DFT results

KBaAmWO6 in F-43m by r²SCAN -> magnetization M 0.60 μB/atom
Au5Sr2Ge in I4mm by r²SCAN -> NN Au–Ge separation 2.45 angstrom, NN Sr–Au separation 3.30 angstrom
Ga3OsBa in Pm-3m by r²SCAN -> interband imaginary permittivity ε″ at 0.5 eV 1.8, interband imaginary permittivity ε″ at 0.75 eV 5.6, interband imaginary permittivity ε″ at 1 eV 9.0, interband imaginary permittivity ε″ at 1.25 eV 9.2, interband imaginary permittivity ε″ at 1.5 eV 6.7, interband imaginary permittivity ε″ at 2 eV 7.4
RhTi4C2S in P-6m2 by r²SCAN -> volume-normalised absorption cross-section of a small spherical particle in water over 400–700 nm 13 μm²/μm³, volume-normalised absorption cross-section of a small spherical particle in water over 700–1350 nm 5.7 μm²/μm³
Mo6BaTe3S3 in P-6 by r2SCAN+rVV10 -> B/G 1.58, longitudinal sound velocity v_L 3.74 km/s, transverse speed of sound 2.19 km/s, Debye-averaged speed of sound 2.43 km/s, Debye temperature θ_D 248 K, κ_L,min 0.53 W/(m·K)
Zn2Gd2SbAsO2 in P4mm by r²SCAN -> average volume per atom 18.7 Å3/atom
Zn4Pt2Ca3 in C2/m by r²SCAN -> reflectivity at 450 nm 53 %, reflectivity at 550 nm 60 %, reflectivity at 633 nm 59 %, reflectivity at 650 nm 60 %
Ga12RhSc4 in Im-3m by r²SCAN -> reflectivity at 450 nm 53 %, reflectivity at 550 nm 56 %, reflectivity at 633 nm 56 %, reflectivity at 650 nm 57 %
Zn3Mn2Mo4C3 in C2/c by r²SCAN -> plasma frequency 2.54 eV, Fermi-surface rms average of v_F 2.53 ×10⁵ m/s, ρ_0λ product 20.9 ×10⁻¹⁶ Ω m², lowest Drude plasma frequency 1.75 eV, maximum Drude plasma frequency 2.88 eV, figure of merit ρλ along the optimal transport axis 16.6 ×10⁻¹⁶ Ω m²
AmNaFr2Cl6 in Fm-3m by r2SCAN+rVV10 -> principal component of the electric field gradient at the francium site -0.55 ×10²¹ V/m², EFG asymmetry parameter η at the Fr site 0.00, principal component of the electric field gradient at the sodium site -0.026 ×10²¹ V/m², EFG asymmetry parameter η at the Na site 0.00, Na NQCC (absolute value) 0.066 MHz, highest Na NQR frequency 0.033 MHz
Zn2BaAs2 in P-3m1 by r²SCAN -> barium 5p occupation number per atom 6.0, occupied Ba 5p band centre relative to the VBM -13.59 eV, zinc 3d occupation number per atom 10, occupied Zn 3d band centre relative to the VBM -7.19 eV, arsenic 4s occupation number per atom 1.8, occupied As 4s band centre relative to the VBM -10.64 eV
VIn2MgF6 in Fm-3m by HSE06 -> maximum absolute site-projected moment within V spheres 2.30 μ_B